- U2N3 (space group P-3m1): DFT (r2SCAN) optical dielectric constant (real part, 633 nm) 8.4, imaginary part of the dielectric function at 633 nm 3.7
- La<sub>8</sub>NiSn<sub>2</sub> (space group C2/m): DFT (r2SCAN) Bader volume averaged over La sites 29.5 Å3, Bader volume averaged over Ni sites 26.4 Å3, Bader volume averaged over Sn sites 40.5 Å3